Calculated properties

With TASK, we obtain for an O vacancy with added N near the interface of amorphous HfO2 on amorphous In3GaZn2O8 (0.5 Å into the amorphous In3GaZn2O8 from interface 2) (remark: one site in one model; a metastable level in HSE06; the glass itself may hold the carrier; the defect moves or rebonds away from this site; includes a wider rearrangement of the stack; the same calculation in HSE06 missed its lab check) a (+5/+4) charge transition level above the a-In3GaZn2O8 VBM of 1.11 eV, a (+3/+2) charge transition level above the a-In3GaZn2O8 VBM of 0.53 eV and a (+2/+1) charge transition level above the a-In3GaZn2O8 VBM of 0.32 eV.
Calculations on oxygen interstitial close to the amorphous Al2O3/amorphous In3GaZn2O8 interface (d = 2.2 Å from interface 1 (a-Al2O3 side), Al_1In_1O_1 neighbour shell at q = +2, Al_2In_1 at q = -2) with HSE06 hybrid DFT (remark: one site in one model; the defect moves or rebonds away from this site; not converged with the cell's size; its depth differs with its charge; this method missed its lab check) yield a (-1/-2) charge transition level above the a-In3GaZn2O8 VBM of 2.05 eV, an E_C − E_t (-1/-2, a-In3GaZn2O8) of 0.21 eV, a (-1/-2) charge transition level above the a-Al2O3 VBM of 1.98 eV and an E_C − E_t (-1/-2, a-Al2O3) of 3.45 eV.